Simulation summary

Formula & Symmetry & System & Theory & Remark & WF [eV] \\
\hline
(010) Al4Cu5Ni surface & Cm, no. 8 & thickness t = 8.1 Å & PBEsol & - & 4.71 \\
(100) SnRh2Ti surface & I4/mmm, no. 139 & thickness t = 6.1 Å & PBEsol & - & 4.39 \\
(100) VTiO4 surface & Pmma, no. 51 & thickness t = 7.6 Å & LDA & - & 4.95 \\
(0001) CuFeO3 surface & R-3, no. 148 & thickness t = 13.6 Å & r2SCAN & not the ground state & 5.22 \\